DFT results

crystal & symmetry & system & functional & Bader charge of In (at the transition state) [e] & magnetic moment of In (at the transition state) [μB] & relaxation volume (at the transition state) [Å³] & shortest In-N distance (at the transition state) [Å] & shortest In-Ti distance (at the transition state) [Å] & shortest In-Ta distance (at the transition state) [Å] \\
\hline
TiTaN$_2$ & I4$_1$/amd & vacancy-mediated In diffusion, ordered alloy, substitutional on the N site, paired with a N vacancy & r2SCAN & -0.57 & 0 & 22.5 & 2.23 & 2.41 & 2.49 \\